DFT results

Calculations on amorphous InGaZnO4 of low density (4.75 g/cm³) (defect-free, quenched sample 1) with r2SCAN ΔSCF (remark: such values missed their lab check; a learned potential made the glass) yield a change in mean BE(O 1s) − mean BE(In 3d) vs. crystalline In2O3 of 0.05 eV, a shift of the average ΔBE (O 1s − Ga 2p) from its value in crystalline β-Ga2O3 of -0.29 eV and a change in mean BE(O 1s) − mean BE(Zn 2p) vs. crystalline ZnO of -0.43 eV.